AgCl6NaZn2 (C2/c, No. 15) was studied in r²SCAN+rVV10 shifted to the HSE06 gap, where its n∞ equals 1.75, its optical dielectric constant equals 3.08, its index of refraction n for 589 nm light equals 1.78, its long-wavelength birefringence equals 0.018, its double refraction for 589 nm light equals 0.021 and its Abbe number (νd) equals 40.

Sr2PdAl3 (P63/mmc) was studied in r²SCAN, where its interband ε2 at 0.5 eV equals 64, its interband ε2 at 0.75 eV equals 33, its interband ε2 at 1 eV equals 23, its interband ε2 at 1.25 eV equals 22, its interband ε2 at 1.5 eV equals 22 and its interband ε2 at 2 eV equals 15.